DFT results

With PBE+D3(BJ), we obtain for H$_{16}$AsP$_3$F$_4$ (No. 8) an energy of mixing from H4PF and H4AsF in the P63mc structure of 0.199 meV/atom.